Calculations on a vacuum-separated Hf0.5Zr0.5O2 (111) slab containing 5 cation layers and constructed from the monoclinic structure (space group P21/c) (alternating planes of hafnium and zirconium, uptake of 3 NH3 per 49 Å² cell on each face) with LDA on r²SCAN+rVV10 geometries (remark: not checked against measurements) yield a surface energy per unit area (mean of both faces, relative to the crystal and free NH3 at 0 K) of 0.19 J m⁻² and a formation energy relative to monoclinic P21/c bulk and gas-phase NH3 at 0 K of 58.7 meV per cation. With one-shot HSE06 on r²SCAN+rVV10 orbitals and geometries, we obtain for a free-standing (111) film of 5 cation layers cut from cubic (fluorite, Fm-3m) CeO2 (with 3 × (O replaced by 2 F) on each face per 51 Å² cell) (remark: not checked against measurements) a surface energy per unit area (mean of both faces, relative to the crystal and free HF and H2O at 0 K) of -0.39 J m⁻², an energy relative to the bulk cubic (fluorite, Fm-3m) phase and free HF and H2O at 0 K of -124.3 meV per cation, a formation energy of the F-substituted slab from the clean slab and HF with loss of H2O, per O replaced by 2 F (negative if favourable) of -1.266 eV and an ionisation potential shift relative to the clean slab (measured from the bulk valence band maximum, averaged over the two faces) of 1.03 eV. With PBEsol on r²SCAN+rVV10 geometries, we obtain for a free-standing (010) slab of antipolar orthorhombic (Pbca) ZrO2 with 6 cation layers (orientation given for a 10.1 × 5.3 × 5.1 Å bulk cell, each surface carrying 2 adsorbed HF per 51 Å²) (remark: not checked against measurements) a surface energy per unit area (mean of both faces, relative to the crystal and free HF at 0 K) of 0.11 J m⁻², a formation energy relative to monoclinic P21/c bulk and gas-phase HF at 0 K of 70.3 meV per cation and a bulk energy of the parent phase with respect to monoclinic P21/c bulk of 41.0 meV per cation. Calculations on an unsupported 10-cation-layer slab model of the rutile (P42/mnm) SnO2 (001) surface (after adsorption of 1 HF per 23 Å² on each of the two surfaces) with r²SCAN+rVV10 (remark: not checked against measurements) yield a surface energy per unit area (mean of both faces, relative to the crystal and free HF at 0 K) of 0.71 J m⁻², a 0 K formation energy E_f relative to bulk rutile (P42/mnm) and HF(g) of 198.6 meV per cation and a binding energy per adsorbed HF relative to the pristine film (negative for favorable binding) of -2.307 eV.